Simulation summary

Formula; Symmetry; System; Method; Result
ZrI₂ (zirconium(II) iodide); No. 194; temperature: 900, bands: hse06, carriers: holes, doping: 19; AMSET without the carriers' screening of phonons (r²SCAN's bands fitted to HSE06's, with spin-orbit coupling); "relative contribution of polar optical phonons to hole scattering in the pure crystal at 900 K 63 %; inverse hole lifetime due to polar phonons in the impurity-free crystal at 900 K 2.3 per ps; p-type Seebeck coefficient S (10¹⁹ cm⁻³, 900 K, AMSET) 445 μV/K"
Ba₄In₂Te₂Se₅; No. 127; -; AMSET without the carriers' screening of phonons (r²SCAN's bands fitted to HSE06's, with spin-orbit coupling); "relative contribution of polar optical phonons to hole scattering in the pure crystal at 900 K 98 %; ratio of the maximum p-type power factor along the best axis to the worst-axis power factor at the same carrier concentration (AMSET, 900 K) 3.6; doping-optimised p-type AMSET power factor along the most favourable axis at 900 K 3.1 μW/(cm K²); AMSET-predicted p-type electrical conductivity at a carrier density of 10¹⁹ cm⁻³ and T = 900 K 2 S/cm; hole drift mobility μ computed using AMSET at a carrier density of 10¹⁹ cm⁻³ and 900 K 1 cm2/V·s"
Ag₂CdGeS₄; No. 33; -; AMSET without the carriers' screening of phonons (r²SCAN's bands fitted to HSE06's, with spin-orbit coupling); "relative contribution of polar optical phonons to hole scattering in the pure crystal at 900 K 91 %; ratio of the maximum p-type power factor along the best axis to the worst-axis power factor at the same carrier concentration (AMSET, 900 K) 1.8; doping-optimised p-type AMSET power factor along the most favourable axis at 900 K 4.8 μW/(cm K²); AMSET-predicted p-type electrical conductivity at a carrier density of 10¹⁹ cm⁻³ and T = 900 K 2 S/cm; hole drift mobility μ computed using AMSET at a carrier density of 10¹⁹ cm⁻³ and 900 K 1 cm2/V·s"
Y₃InSe₆; No. 36; -; AMSET without the carriers' screening of phonons (r²SCAN's bands fitted to HSE06's, with spin-orbit coupling); "relative contribution of polar optical phonons to hole scattering in the pure crystal at 900 K 97 %; ratio of the maximum p-type power factor along the best axis to the worst-axis power factor at the same carrier concentration (AMSET, 900 K) 4.2; doping-optimised p-type AMSET power factor along the most favourable axis at 900 K 7.3 μW/(cm K²); AMSET-predicted p-type electrical conductivity at a carrier density of 10¹⁹ cm⁻³ and T = 900 K 7 S/cm; hole drift mobility μ computed using AMSET at a carrier density of 10¹⁹ cm⁻³ and 900 K 4 cm2/V·s"
SiS; Cmc21; -; AMSET without the carriers' screening of phonons (r²SCAN's bands fitted to HSE06's, with spin-orbit coupling); "relative contribution of polar optical phonons to hole scattering in the pure crystal at 900 K 94 %; ratio of the maximum p-type power factor along the best axis to the worst-axis power factor at the same carrier concentration (AMSET, 900 K) 8.2; doping-optimised p-type AMSET power factor along the most favourable axis at 900 K 26.2 μW/(cm K²); AMSET-predicted p-type electrical conductivity at a carrier density of 10¹⁹ cm⁻³ and T = 900 K 26 S/cm; hole drift mobility μ computed using AMSET at a carrier density of 10¹⁹ cm⁻³ and 900 K 16 cm2/V·s"
Ca₃Al₂As₄; No. 15; -; AMSET without the carriers' screening of phonons (r²SCAN's bands fitted to HSE06's, with spin-orbit coupling); "relative contribution of polar optical phonons to hole scattering in the pure crystal at 900 K 98 %; ratio of the maximum p-type power factor along the best axis to the worst-axis power factor at the same carrier concentration (AMSET, 900 K) 2.8; doping-optimised p-type AMSET power factor along the most favourable axis at 900 K 6.8 μW/(cm K²); AMSET-predicted p-type electrical conductivity at a carrier density of 10¹⁹ cm⁻³ and T = 900 K 23 S/cm; hole drift mobility μ computed using AMSET at a carrier density of 10¹⁹ cm⁻³ and 900 K 14 cm2/V·s"
PaCoGe; No. 62; -; AMSET without the carriers' screening of phonons (r²SCAN's bands fitted to HSE06's, with spin-orbit coupling); "relative contribution of polar optical phonons to hole scattering in the pure crystal at 900 K 93 %; ratio of the maximum p-type power factor along the best axis to the worst-axis power factor at the same carrier concentration (AMSET, 900 K) 2.6; doping-optimised p-type AMSET power factor along the most favourable axis at 900 K 64.7 μW/(cm K²); AMSET-predicted p-type electrical conductivity at a carrier density of 10¹⁹ cm⁻³ and T = 900 K 126 S/cm; hole drift mobility μ computed using AMSET at a carrier density of 10¹⁹ cm⁻³ and 900 K 18 cm2/V·s"
Ca₃AlSb₃; No. 62; -; AMSET without the carriers' screening of phonons (r²SCAN's bands fitted to HSE06's, with spin-orbit coupling); "relative contribution of polar optical phonons to hole scattering in the pure crystal at 900 K 97 %; ratio of the maximum p-type power factor along the best axis to the worst-axis power factor at the same carrier concentration (AMSET, 900 K) 5.4; doping-optimised p-type AMSET power factor along the most favourable axis at 900 K 10.3 μW/(cm K²); AMSET-predicted p-type electrical conductivity at a carrier density of 10¹⁹ cm⁻³ and T = 900 K 27 S/cm; hole drift mobility μ computed using AMSET at a carrier density of 10¹⁹ cm⁻³ and 900 K 17 cm2/V·s"